DFT results

## La₄Zn₃Ga (R3̄m, no. 166), (112̄0)-oriented surface, 5.2 Å thin film
HSE results
theoretical E_g: 0.00 eV

## Sc4SiSe3 (I4/mmm), (100) surface, 8.1 Å film
HSE results
theoretical E_g: 0.00 eV

## SrPtZn (P6̄m2, no. 187), (112̄0)-oriented surface, 6.5 Å thin film
GGA-PBEsol results
theoretical E_g: 0.00 eV

## MgY₂Sc (P4/mmm, no. 123), (110)-oriented surface, 5.0 Å thin film
optPBE-vdW results
theoretical E_g: 0.00 eV

## TiRhCu (I4mm, no. 107), (110)-oriented surface, 4.4 Å thin film
HSE results
theoretical E_g: 0.00 eV

## Co₄PdNi (Amm2, no. 38)
HSE results
theoretical E_g: 0.00 eV

## MnAu2Ga (Fm-3m), (110) surface, 8.9 Å film
HSE results
theoretical E_g: 0.00 eV

## FeTeO3F (P21/c)
HSE12s results
remark: not the ground state
theoretical E_g: 4.07 eV

## ZrPtZnIn (F-43m), (110) surface, 6.9 Å film
HSE results
theoretical E_g: 0.00 eV

## FeCo₅ (P4/mmm, no. 123), (110)-oriented surface, 3.5 Å thin film
HSE results
theoretical E_g: 0.00 eV

## SnGeSi4C4 (Cm)
GGA-PBEsol results
theoretical E_g: 0.00 eV

## SrCaMgPBi (Cmc2₁, no. 36)
r²SCAN results
theoretical E_g: 1.03 eV

## SiSb₂Te₄ (R3̄m, no. 166)
LDA results
theoretical E_g: 0.22 eV

## Ta₃V₂Mo₃ (Immm, no. 71), (010)-oriented surface, 6.7 Å thin film
HSE results
theoretical E_g: 0.00 eV

## AgHS (Aem2, no. 39)
HISS results
theoretical E_g: 3.34 eV

## Ruddlesden-Popper barium orthostannate (I4/mmm, no. 139)
PBE0 results
theoretical E_g: 5.12 eV